Calculated properties

Within r²SCAN, the Σ9 (221)[1-10] symmetric tilt grain boundary in diamond-cubic Si is found to have a nearest-neighbor Si-Si distance of 2.31 Å.